Calculated properties

| Formula | Space group | Case | Theory | Remark | Result |
|---|---|---|---|---|---|
| m-HfO₂(001) on a-SiO₂ | - | Hf atom (bonded to 5 O at 1.90 to 2.19 Å; 2.1 Å from the defect's centre; 1.7 Å into the monoclinic HfO2 from the interface) at an O vacancy (charge 0; 3.5 Å into the monoclinic HfO2 from the interface) in a stack | PBEsol ΔSCF on HSE06 geometries | atoms' shifts narrowly missed their lab check; one small model of the interface; the frozen core made Hf's shifts 21% too large in test molecules | Hf 4f binding energy shift with respect to the average peak position within the monoclinic HfO₂ without the defect -0.95 eV; Hf 4f initial-state BE shift relative to the average for atoms inside pristine monoclinic HfO₂ -0.73 eV; final-state relaxation contribution to the Hf 4f BE shift relative to the average for atoms inside pristine monoclinic HfO₂ -0.22 eV |
| the gas-phase protolysis GeCl3I + HI → GeCl2I2 + HCl | - | - | r2SCAN-D4//ωB97X-D3(BJ) | the same calculation in ωB97M-V missed its lab check on activation energies | activation enthalpy at 298 K relative to the separated reactants on the singlet surface 113.8 kJ/mol |
| bare (111)-oriented copper surface | - | O atom (in CO; bonded to C; one of 2 alike) of the adsorbed product of the step Co(C5H5)(CO)* → Co(C5H5)* + CO* (earlier: CoCp(CO)2 dissociates at its bond to CO), coverage 1.14 per nm² | r2SCAN ΔSCF on r2SCAN+rVV10 geometries | its lab check passed, but had no case like this; may be in another magnetic state; the product may have lower forms | O 1s core-level binding energy (CLBE, Fermi-level reference, aligned to one measured peak) 531.36 eV |
| amorphous In-Ga-Zn oxide (In:Ga:Zn = 1:4:1) | - | H atom (of a hydroxyl; nearest O at 0.973 and 1.98 Å; its O has Zn at 1.91 Å (which has 4 O), In at 2.18 Å (6 O)) at interstitial H (charge +1; as a hydroxyl; nearest metals Zn at 2.4 Å, Ga at 2.6 Å, In at 2.7 Å, Ga at 2.9 Å and Ga at 3.3 Å) | r2SCAN | such values missed their lab check, which had only other elements; a learned potential made the glass | C_Q (e²qQ/h) of ²H 0.271 MHz; ηQ 0.04 |
| La₂O₃ with an amorphous structure | - | reaction La-O + NH3 → La-NH2 + H-O of one molecule with one La-O bond, at one 2.55 Å bond picked for a low transition state, with the attacked La bonded to 6 O, and the leaving O to 4 La at angles of 89°, 94° and 122° to the bond | r2SCAN+rVV10 | a learned potential made the glass; the attacked bond doesn't fully break | theoretical supercell bandgap at the Γ point in the transition state 3.80 eV; theoretical Γ-point band gap of the product supercell 3.80 eV |
| gaseous IrO2(OH) | - | name: hydroxodioxoiridium | binary-encounter-Bethe (BEB) theory on G0W0 levels//ωB97X-D3(BJ) | not checked against measurements | peak value of the total electron ionisation cross-section Q_ion 10.1 Å²; electron energy at the peak of the ionisation cross section 92 eV |
| a single Hf adatom on Mo(211) | - | - | transition-state theory on r2SCAN+rVV10 | this method missed its lab check on barriers; the slab's magnetism may be an artefact | site-to-site jump frequency per path along the second-easiest direction at 25 °C 4.7e-33 s⁻¹; site-to-site jump frequency per path along the second-easiest direction at 100 °C 4.8e-24 s⁻¹; site-to-site jump frequency per path along the second-easiest direction at 250 °C 8.9e-14 s⁻¹; site-to-site jump frequency per path along the second-easiest direction at 400 °C 4.4e-08 s⁻¹ |
| a rearranged form of hydroxylated tetragonal SrTiO3(001), SrO-ended, with OH that bridge two Sr and lattice OH, after replacing 0.8 OH per nm² by Br | - | 1.21 nm² cell | r2SCAN+rVV10 | - | highest occupied state of the slab's upper half relative to the vacuum level -5.79 eV; lowest empty level of the top half of the slab, measured from vacuum -3.22 eV |
| cassiterite (tin dioxide) | - | Ga_Sn-Hᵢ associate, charge +1, spin 1/2, about C1 symmetry, nucleus: Ga with 6 O at 1.88 to 2.25 Å, part of the defect, 2.25 Å from the atom with the most spin | HSE06 | the isotropic part lacks core polarization | gallium-69 hyperfine parameter along the principal axis of weakest coupling -17.8 MHz; ⁶⁹Ga A-tensor eigenvalue of intermediate magnitude -18.5 MHz; largest-magnitude principal value of the ⁶⁹Ga hyperfine tensor -19.2 MHz |
| wurtzite GaN | P63mc | Sn on Ga's site next to a vacancy of N, charge +1, spin 1/2, about C1 symmetry, nucleus: Sn with 3 N at 2.10 to 2.13 Å, part of the defect, 3.04 Å from the atom with the most spin | r2SCAN on HSE06 geometries | the isotropic part lacks core polarization | isotropic ¹¹⁹Sn hyperfine coupling constant A_iso -1274 MHz; anisotropic part (A∥ − a)/2 of the ¹¹⁹Sn hyperfine interaction -115 MHz |
| gallium zinc oxide (amorphous, 2 Ga per 1 Zn) | - | Ga atom (bonded to 5 O at 1.89 to 1.98 Å), defect-free, quenched sample 3 | HSE06 on r2SCAN geometries | such values missed their lab check; a learned potential made the glass; the sign means little, as η is near 1 | ⁷¹Ga NMR quadrupolar coupling parameter C_Q -7.4 MHz |
| a-SiO₂ surface at a coverage of 4.1 OH/nm² | - | band of the Hf-O stretch of OH bonded to Hf (the higher in wavenumber of 2 such; one mode per cell) at the reacting site after the step O-H* + O-Hf(OH)3* → (O)2Hf(OH)2* + H2O (earlier: HfCl4 binds at O-H and loses Cl as HCl, then H2O replaces the grafted group's Cl with OH, releasing HCl (three times)), 1.5 nm² cell | r2SCAN+rVV10 | such values missed their lab check in r2SCAN+rVV10; one small patch, and a learned potential made the glass; the product may have lower forms | wave number (harmonic) 720 1/cm; harmonic wavenumber with deuterium substituted for hydrogen 696 1/cm |
| the reaction Ni(CO)* → Ni* + CO* on Si-terminated NiSi2(111) precovered with 15.6 Ni per nm² | - | 1.15 nm² cell | rev-vdW-DF2 | this method puts whole depositions too far uphill | surface reaction energy ΔE, each adsorbate in its own cell 0.29 eV |
| porous organosilicate glass (SiCOH) with two methyl groups to three Si (modelled as Si27C18O45H54) | - | reaction Si-O + CH3OH → Si-OCH3 + H-O of one molecule with one Si-O bond, at one 1.62 Å bond picked as typical, with the attacked Si bonded to 3 O and 1 C, and the leaving O to 2 Si at an angle of 150° to the bond | PBE0-D3(BJ) on r2SCAN+rVV10 geometries | the same calculation in r2SCAN+rVV10 missed its lab check on reaction energies; the glass is a bond-switching model | reaction energy relative to the gas-phase molecule and the pristine glass (negative = exothermic) 0.17 eV |
| indium gallium oxide (amorphous, 2 In per 1 Ga) | - | O atom (bonded to 3 In and 1 Ga at 1.95 to 2.30 Å), defect-free, quenched sample 4 | r2SCAN | such values missed their lab check; a learned potential made the glass | oxygen-17 quadrupolar coupling C_Q 2.73 MHz; ηQ 0.39 |
| Ti–O bond-breaking reaction between HF₂⁻ and Ti(OSiH₃)₂(OH)-OSiH₃ (titanium silicate in the cluster approximation) under aqueous conditions | - | 3 further explicit waters, etchant at 1 mol/L, a path on which the metal first binds the new group | r2SCAN-D4/SMD//B3LYP-D4 | this method missed its lab check; the change with temperature is unreliable; rough, as its top isn't a saddle; the metal has fewer neighbors than in many solids, so may react far more easily than its film; the metal may hold too few waters; ωB97M-V's barriers on metals are below measured ones; forms with a further bridge, which can be much lower, were left out | log10 of the Eyring rate constant per bond (s⁻¹) at 80 °C and 1 M etchant 6.4 |
| clean AlN(0001)-2×2 with Al adatoms | - | reaction Si2H6(g) → SiH3* + SiH3* (dissociative adsorption; SiH3 goes to the Al adatom and SiH3 to the Al rest atom) at an adatom and the nearest rest atom (bare Al and bare Al), 1.00 nm² cell | r2SCAN+rVV10 | one fragment hasn't reached its own site; other bonds change too; the product isn't quite the equation's | ZPE correction to the reaction energy, separated reactants to product 0.03 eV |
| wurtzite ZnO alloyed with Mn at 33.3% of the cation sites | - | stress-free, one quasi-random Zn32Mn16O48 cell | r2SCAN+rVV10 | an electronic state is unsure | V/N_cation 24.37 Å3; c/a ratio 1.605; mean wurtzite u value 0.3807; net spin moment per supercell from a spin-parallel start 80 Bohr magnetons |
| near-interface Si dangling bond backbonded to 2 Si + 1 O, SiO₂ on Si(001), model 3 | - | 0.7 Å into the Si from interface 2, total charge 0, reaction: Si• + H2O → Si-OH + H | HSE06 + transition-state theory with a kT/h prefactor | one path at one site in one model; the bonds that change differ from those named; the released atom ends up bonded, not free; only one step of a longer route, starting from an intermediate; not checked against measurements | log10 of the ZPE-corrected reverse rate constant in s⁻¹ at 125 °C 2.9; log10 of the ZPE-corrected reverse rate constant in s⁻¹ at 400 °C 7.2 |
| elementary step *SiF → *F + *Si on Rh(100) | - | - | rev-vdW-DF2 | this method missed its lab check | activation energy from the adsorbed reactant 2.11 eV |
| amorphous mixed oxide of indium, gallium and zinc in the atomic proportions 1:1:4 | - | H atom (neighbours Zn at 1.64 Å (which has 2 O), Zn at 1.71 Å (4 O); nearest O at 2.57 and 2.82 Å) at an O vacancy with one H 2.9 Å away (charge -1; as H on metal; the missing O was bonded to 4 Zn; the metals nearest to the vacant site are Zn at 1.1 Å, Zn at 1.6 Å, Zn at 2.2 Å, Zn at 3.2 Å and Zn at 3.3 Å) | r2SCAN | such values missed their lab check, which had only other elements; a learned potential made the glass; metals trap two of the electrons, and in HSE06 such forms are almost never as stable as charge +1; includes a lasting rearrangement of the glass | C_Q (e²qQ/h) of ²H 0.066 MHz; ηQ 0.39 |
| Mg substituting for Ti at the 180° domain wall on (100) in tetragonal BaTiO₃ | - | with a and b clamped to SrTiO3, charge -2, defect at (0.5, 0.5, 0.5) of the non-polar parent's cell, one defect per 65 Å² of wall, wall moving held flat | r2SCAN+rVV10 | not checked against measurements; the defect partly reverses its neighbours; uncorrected for its images' field, which can attract the wall | energy barrier for the domain wall to step through the defect in the easier direction 0.121 eV; Ea for the wall step through the defect, harder direction 0.121 eV; overall energy barrier for the domain wall to pass the defect, easier direction 0.354 eV; ΔE_barrier for the DW to pass the defect, overall, harder direction 0.354 eV |
| reaction Ni(acac)2* → Ni(acac)* + acac* on Ni/Si-terminated NiSi(111) precovered with 5.2 Cl per nm² | - | 1.54 nm² cell, acac: acetylacetonate | harmonic transition-state theory on optB88-vdW//rev-vdW-DF2 | the same calculation in rev-vdW-DF2 missed its lab check on clean surfaces' barriers; the layer rearranges into a higher form than its reference, and a lower one may exist; the search may have missed a lower arrangement of the layer; a lower path may have been missed; the saddle is mainly another motion than the bond's breaking; may be too fast, as any rise to the separated fragments isn't counted; DFT didn't follow the whole path | log10 of the rate constant of the forward reaction in s⁻¹ at 200 °C 10.1; log10 of the rate constant of the forward reaction in s⁻¹ at 300 °C 10.7; log10 of the rate constant of the forward reaction in s⁻¹ at 400 °C 11.1 |
| a-HfO₂ with OH coverage of 6.7 nm⁻² | - | intact adsorbed SiBr4, coverage 0.84 per nm² | r2SCAN on r2SCAN+rVV10 geometries | one small patch, and a learned potential made the glass; at best metastable, as a reacted form is lower | ΔE_vac relative to the adsorbate-free surface 1.49 eV |
| chemisorbed P on ferromagnetic Ni(111) | - | 2.1 P atoms/nm², most stable site | rev-vdW-DF2 | - | P vibrational frequency (lowest of three modes, frozen lattice) 211 1/cm; middle of the three vibrational frequencies of P (host atoms fixed) 213 1/cm; highest of the three vibrational frequencies of P (host atoms fixed) 370 1/cm |
| COOH adsorbate on Ir(111) precovered with ethylcyclopentadienyl at an areal density of 1.2 nm⁻² | - | 1.61 nm² cell | rev-vdW-DF2 | this method missed its lab check on clean surfaces | formation energy w.r.t. H₂O(g) + CH₄(g) + H₂(g) 0.94 eV |
| 4H-SiC | P63mc | vanadium (V, which isn't a vacancy) on Si's site, 4H polytype, charge -1, spin 1, on the quasi-cubic site of Si, about C3v symmetry, nucleus: Si with 4 C at 1.85 to 1.91 Å, 3.05 Å from the atom with the most spin, mean of 3 alike | HSE06 | - | integrated spin magnetization in the atom's Voronoi volume 0.007 electrons; local s-channel spin population (PAW-sphere projection) 0.004 electrons; net p-electron spin within the atom's projector augmented-wave sphere 0.003 electrons |
| the gas-phase ligand exchange MoF5 + AlH(CH3)2 → MoHF4 + Al(CH3)2F | - | - | ωB97X-D3(BJ) | - | r_Mo–H (new bond in product 1) 1.65 angstrom; MBO(Mo–H) for the new bond in the first product 0.97; Hirshfeld charge q(Mo) in the first product 0.96 e; length of the newly formed Al–F bond in the second product 1.67 angstrom; Mayer bond order of the new Al-F bond in the second product 1.06; Hirshfeld charge at the Al center of the second product 0.65 e |
| Tc-substituted 2H-WSe₂ (P63/mmc, 4.17% of W replaced, N_Tc = 6.7×10²⁰ cm⁻³) | - | bulk layered crystal, periodic array of neutral dopants, at the undoped r2SCAN+rVV10 lattice, site symmetry mm2, no spin-orbit coupling | TASK on r2SCAN+rVV10 geometries | not checked against measurements; another form is close in energy, and other methods may prefer it; the conduction band edge is ill-defined | doping-induced shift of the lowest level of the split conduction band edge (minority spin) -0.225 eV; minority-spin CB edge spectral weight in the lowest split component 22 %; minority-spin CB edge shift (doped − undoped), second-lowest split level -0.050 eV; spectral weight of the next-to-lowest minority-spin level formed by the splitting of the bottom of the conduction band 16 %; doping-induced shift of the third-lowest level into which the conduction band edge splits, minority spin 0.017 eV; spectral weight of the third-lowest level into which the conduction band edge splits, minority spin 36 % |
| amorphous InGaZnO4 of low density (5.53 g/cm³) | - | O atom (bonded to 3 In; 2.94 Å from the defect) at an O vacancy holding two H (charge 0; as two H on metals; the missing O was bonded to 3 In and 1 Ga; nearest metals Ga at 1.9 Å, In at 2.3 Å, In at 2.4 Å, In at 2.8 Å and Zn at 3.3 Å) | r2SCAN | not checked against measurements; a learned potential made the glass; includes a lasting rearrangement of the glass; with the core hole its sign may differ | ΔEB(O 1s, initial state) with respect to the pristine-film O average -0.24 eV; initial-state contribution to the O 1s binding energy shift, referenced to the same atom with no defect present 0.16 eV |
| rhombohedral lanthanum aluminate | - | Hf_Al-V_Al associate, in its lowest form at each charge | DD-r2SCAN | rough, as the host's stress is far from linear; not checked against measurements | P_min (q = -2, EF at VBM), lowest principal value of the elastic dipole tensor Pij (P > 0 for expansion) 29.6 eV; elastic dipole P_mid (intermediate eigenvalue, positive for outward expansion of the crystal), charge -2, EF = VBM 30.8 eV; largest eigenvalue of the defect force-dipole tensor at charge -2, with the Fermi level at the valence band edge (positive when the defect expands the lattice) 32.5 eV |
| fragmentation of surface-bound Al(C₂H₅)₃ into Al(C₂H₅)₂ and C₂H₅ adsorbates on Al-terminated Al₃Ta(110) after preadsorption of 5.0 × 10¹⁴ I atoms/cm² | - | 1.4 nm² cell | rev-vdW-DF2 | the saddle has no imaginary mode on a rigid slab | Al-C bond length in the transition state (breaking bond) 3.14 angstrom; net charge on the adsorbate at the saddle point (Bader partitioning) -0.01 e; E_ZPE(TS) − E_ZPE(IS) 0.02 eV |